PBEsol predicts that hafnium on the zirconium site in ferroelectric orthorhombic ZrO2 (1 in 8) has a lattice parameter along the a axis of 5.252 Å, a unit-cell parameter b of 5.047 Å, a lattice constant c of 5.067 Å, a doped-site bond distance d_avg, averaged over the 7 nearest neighbours of 2.137 Å and a change in cell volume per atom of -0.371 %.